r2SCAN gives Ta on the Zr site (site 2 of 2) in Zr4AuC2As [No. 187] (1/16 substitution) a density of states N(E) averaged over approximately EF ± 0.4 eV of 0.489 states/eV per atom.
MS-PBEl predicts that Ta5Al6 [Cmmm] has a density of states N(E) averaged over approximately EF ± 0.4 eV of 0.502 states/eV per atom.
LDA predicts that ZrIrGa5 [No. 123] has a density of states N(E) averaged over approximately EF ± 0.4 eV of 0.368 states/eV per atom.
PBEsol predicts that Hf on the Mo site (site 1 of 2) in MoN [No. 194] (1/36 substitution) has a density of states N(E) averaged over approximately EF ± 0.4 eV of 0.411 states/eV per atom.
r²SCAN+SOC gives HfNbCN [No. 156] a density of states N(E) averaged over approximately EF ± 0.4 eV of 0.315 states/eV per atom.
LDA predicts that Pd5PbBi [No. 123] has a density of states N(E) averaged over approximately EF ± 0.4 eV of 0.377 states/eV per atom.
rVV10 predicts that Bi on the Se site (site 4 of 4) in Pt4SSe4Te3 [No. 1] (1/8 substitution) (remark: doubtful: the average over energy may be far from the value at the Fermi level itself, and can even change the other way) has a density of states N(E) averaged over approximately EF ± 0.4 eV of 0.357 states/eV per atom.
HISS gives I on the Se site in TiSe [No. 187] (1/18 substitution) a density of states N(E) averaged over approximately EF ± 0.4 eV of 0.203 states/eV per atom.
HSEsol predicts that Ba2ScPbO6 [Fm-3m] has a density of states N(E) averaged over approximately EF ± 0.4 eV of 0.637 states/eV per atom.
v2-sregTM gives Ag2BrCl3 [No. 6] (remark: doubtful: a missing or small moment may come from starting with too little spin, or none) a density of states N(E) averaged over approximately EF ± 0.4 eV of 0.656 states/eV per atom.
r2SCAN predicts that a neutral W monovacancy in NbWCrMn [No. 216] (32 atoms per supercell) has a density of states N(E) averaged over approximately EF ± 0.4 eV of 0.588 states/eV per atom, a spin polarization ratio near the Fermi energy of -38.48 %, a net spin magnetisation per cell of 5.107 μ_B and a highest spin moment of any atom of 0.750 μ_B.
r²SCAN+rVV10 predicts that a neutral Co-on-Cu antisite (next to 10 Co and 2 Cu) in Co5NiCu2 [Pmm2] (32-atom cell) has a density of states N(E) averaged over approximately EF ± 0.4 eV of 0.841 states/eV per atom, a spin polarization ratio near the Fermi energy of -66.38 %, a net spin magnetisation per cell of 41.37 μ_B and a highest spin moment of any atom of 1.952 μ_B.
rev-vdW-DF2 gives NiO [P42/mmc] a density of states N(E) averaged over approximately EF ± 0.4 eV of 0.470 states/eV per atom.
HSE06 gives neutral interstitial O in Mg5Zn [No. 123] (54 atoms per supercell) a density of states N(E) averaged over approximately EF ± 0.4 eV of 0.337 states/eV per atom.
PBEsol predicts that a neutral B vacancy in CaCuBN [P4/nmm] (32-atom cell) has a density of states N(E) averaged over approximately EF ± 0.4 eV of 0.264 states/eV per atom.
LDA predicts that CaAu5Ge2 [No. 71] has a density of states N(E) averaged over approximately EF ± 0.4 eV of 0.337 states/eV per atom.
r2SCAN predicts that a neutral Hf-on-In antisite defect in Hf2Zn3In [No. 69] (36 atoms per supercell) has a density of states N(E) averaged over approximately EF ± 0.4 eV of 0.475 states/eV per atom.
HSE12s predicts that Sb substituting for Si in Nb2MnSi2 [P4/mbm] (1 in 12) (remark: not the ground state) has a density of states N(E) averaged over approximately EF ± 0.4 eV of 0.344 states/eV per atom, a spin polarization ratio near the Fermi energy of 56.90 %, a net spin magnetisation per cell of 20.27 μ_B and a highest spin moment of any atom of 4.197 μ_B.
r2SCAN gives Ga on the Ir site in A15 Nb3Ir (1/8 substitution) a density of states N(E) averaged over approximately EF ± 0.4 eV of 0.716 states/eV per atom.
r2SCAN predicts that a neutral Pt-on-Co antisite defect (next to 8 Co and 4 Pt) in RhCo5Pt2 [No. 139] (32 atoms per supercell) has a density of states N(E) averaged over approximately EF ± 0.4 eV of 0.882 states/eV per atom, a spin polarization ratio near the Fermi energy of -60.89 %, a net spin magnetisation per cell of 44.41 μ_B and a highest spin moment of any atom of 2.071 μ_B.
r²SCAN+rVV10 predicts that Co substituting for Ni in Zr5NiSb3 [P63/mcm] (1 in 4) has a density of states N(E) averaged over approximately EF ± 0.4 eV of 0.630 states/eV per atom.
HSE06 gives Fr3As [P63/mmc] (remark: doubtful: the average over energy may be far from the value at the Fermi level itself, and can even change the other way) a density of states N(E) averaged over approximately EF ± 0.4 eV of 0.648 states/eV per atom.
r2SCAN gives FePd4Ni7 [No. 10] a density of states N(E) averaged over approximately EF ± 0.4 eV of 0.975 states/eV per atom, a spin polarization ratio near the Fermi energy of -71.89 %, a highest spin moment of any atom of 3.389 μ_B and an E_mix (ref. Fe5Ni7 and Pd5Ni7, both Cmmm) of -29.12 meV atom⁻¹.
rMS-RPBEl gives YTi2Co2 [No. 139] a density of states N(E) averaged over approximately EF ± 0.4 eV of 0.825 states/eV per atom.